Simulation summary

crystal, space group, case, theory, remark, result
Co2TiCu2, R-3m, -, EAM (force field), -, bulk modulus B0 129 GPa
ordered AgBr0.5I0.5, -, two-dimensional crystal, MS2, doubtful, electron affinity (EA) 4.20 eV
AgGaLa2, "Fm-3m, no. 225", using the La2AgSi cell parameters, WC, -, density of states within about 0.2 eV of the Fermi energy 1.115 states/eV per atom; Fermi velocity averaged over the Fermi surface 2.786 10⁵ m/s
IrMn2O4, "P2/m, no. 10", -, SevenNet-0 (machine-learned potential), -, lowest ω_opt(Γ) (< 0 if imaginary) -69.76 1/cm
GaIn6Sr2, "P-3m1, no. 164", using the Sr2In6Sn cell parameters, WC, doubtful, density of states within about 0.2 eV of the Fermi energy 0.446 states/eV per atom
MgZnPt6, Fm-3m, "-2.4% biaxial strain in the (111) plane, other dimensions held", BEEF-vdW, -, density of states within about 0.2 eV of the Fermi energy 0.912 states/eV per atom; E_strained − E_unstrained 25.54 meV atom⁻¹; direction-averaged in-plane stress σip (positive for tension) -11.79 GPa
Cr2ILiO6, "R3, no. 146", -, PET-OMat-S (machine-learned potential), without LO-TO splitting, maximum zone-center phonon frequency (no LO-TO splitting) 637 1/cm
AsFePd, "P4/nmm, no. 129", -, r2SCAN-L, -, reflectivity at 589 nm 48.23 %; refractive index at a wavelength of 589 nm 3.418; optical extinction coefficient at a wavelength of 589 nm 2.625; refractive index at a wavelength of 193 nm 1.836; optical extinction coefficient at a wavelength of 193 nm 1.919